DFT results

At the PBEsol level, the (100) surface plane of NiZnAl4 (I422) (film 12.1 angstroms in thickness) shows a N(E) within ~0.2 eV of E_F of 0.445 states/eV per atom.